* B2 RuNb (space group Pm-3m): LDA average DOS within approximately ±0.2 eV of the Fermi level 1.494 states/eV per atom, average v_F 3.527 10⁵ m/s
* rhombohedral C3Nb3Ta (space group R3m), +1.5% equibiaxial strain in (0001): r2SCAN average DOS within approximately ±0.2 eV of the Fermi level 0.307 states/eV per atom, strain energy E_s 9.597 meV atom⁻¹, average in-plane normal stress (+ tensile, − compressive) 7.978 GPa
* cubic PdPtSi (space group F-43m): WC average DOS within approximately ±0.2 eV of the Fermi level 0.475 states/eV per atom, average v_F 6.207 10⁵ m/s
* Ru2Cu (space group Fm-3m), on the lattice of Al2Cu: MS2 average DOS within approximately ±0.2 eV of the Fermi level 1.629 states/eV per atom, average v_F 3.218 10⁵ m/s
* B2 NiSi (space group Pm-3m): PBEsol average DOS within approximately ±0.2 eV of the Fermi level 0.286 states/eV per atom, average v_F 6.875 10⁵ m/s
* hexagonal ReS2Te2Ti (space group P-6m2), at 1 GPa: LDA average DOS within approximately ±0.2 eV of the Fermi level 0.915 states/eV per atom
* ZnSnAsSb (space group R3m): PBEsol (remark: doubtful) average DOS within approximately ±0.2 eV of the Fermi level 0.056 states/eV per atom
* orthorhombic CuGaSe2 (space group Pmn2_1): LDA average DOS within approximately ±0.2 eV of the Fermi level 0.048 states/eV per atom
* orthorhombic MoNb (space group Cmm2): PBEsol average DOS within approximately ±0.2 eV of the Fermi level 0.645 states/eV per atom
* cubic PdTiZn2 (space group Fm-3m): PBE average DOS within approximately ±0.2 eV of the Fermi level 0.532 states/eV per atom, average v_F 3.093 10⁵ m/s
* rhombohedral Ga2GeTe4 (space group R-3m), under uniaxial strain of +3% in the [0001] direction: rev-vdW-DF2 average DOS within approximately ±0.2 eV of the Fermi level 0.385 states/eV per atom, strain energy E_s 1.451 meV atom⁻¹
* ZrBrCl (space group P4/nmm): PBE average DOS within approximately ±0.2 eV of the Fermi level 1.557 states/eV per atom
* tetragonal BC2Zr3 (space group I4/mmm), at 16 GPa: PBE average DOS within approximately ±0.2 eV of the Fermi level 0.264 states/eV per atom
* LiIn (space group R-3m): PBE average DOS within approximately ±0.2 eV of the Fermi level 0.447 states/eV per atom
* IrO2 (space group P42/mnm), -1.5% uniaxial strain along [001]: PBE average DOS within approximately ±0.2 eV of the Fermi level 0.469 states/eV per atom
* rhombohedral PtRu (space group R-3m), +0.5% equibiaxial strain in (0001): r2SCAN average DOS within approximately ±0.2 eV of the Fermi level 1.356 states/eV per atom, average v_F 4.536 10⁵ m/s, strain energy E_s 1.208 meV atom⁻¹, average in-plane normal stress (+ tensile, − compressive) 2.997 GPa